First-principles data

H7LuMgTi in P-3 by r2SCAN+rVV10 -> V/N 8.2 Å3/atom